{"compound": "HfSiO4", "space_group": "P-3m1", "method": "GGA-PBE", "lattice constant a [Å]": 5.584, "lattice constant c [Å]": 10.25, "theoretical density [g cm⁻³]": 3.248, "average nearest-neighbor distance ⟨d_NN⟩ [Å]": 1.759, "lab value": "HfSiO4 (hafnon, zircon type, I41/amd): density = 7 g/cm³"}
{"compound": "rocksalt AgCl", "space_group": "No. 225", "system": "uniaxial strain ε = -1.5% along [001]", "method": "r²SCAN", "theoretical density [g cm⁻³]": 5.602, "average nearest-neighbor distance ⟨d_NN⟩ [Å]": 2.731, "minimum first-shell coordination distance d_min of Cl [Å]": 2.731, "d_max from Cl to its first coordination shell [Å]": 2.789, "average transverse strain [%]": 0.588, "lab value": "unstrained AgCl (cerargyrite, Fm-3m): density = 5.56 g/cm³ (given as specific gravity)"}
{"compound": "Ag3PS4", "space_group": "Pmn21", "system": "+3.6% biaxial strain in the (001) plane, other dimensions held", "method": "GGA-PBEsol", "CBM effective mass [m0]": 0.18}
{"compound": "Ag3AlGa2S3Se3", "space_group": "No. 8", "method": "LDA", "remark": "doubtful: it includes the strain energy of another functional's geometry", "formation energy [eV atom⁻¹]": -0.23}
{"compound": "ordered Mg0.5Zn0.5O", "space_group": "No. 166", "system": "ε = -2.25% along [0001], all other strain components zero", "method": "GGA-PBEsol", "remark": "without LO-TO splitting", "highest optical phonon frequency at Γ [cm-1]": 550}
{"compound": "corundum-type Ti2O3", "space_group": "R-3c", "method": "GGA-PBEsol", "theoretical density [g cm⁻³]": 4.679, "average nearest-neighbor distance ⟨d_NN⟩ [Å]": 2.000, "lattice constant a [Å]": 5.044, "lattice constant c [Å]": 13.89, "mean bond length between the Ti site and its 6 nearest neighbours [Å]": 2.029, "lab value": "density = 4.56 g/cm³, a = 5.15, c = 13.61 Å (α-Al2O3 type)"}
{"compound": "LiAlO2", "space_group": "No. 156", "method": "GGA-PBEsol", "calculated min. direct gap [eV]": 2.030}
{"compound": "GeSi3", "space_group": "C2/m", "method": "Tersoff (force field)", "atomic volume [Å³ per atom]": 20.6}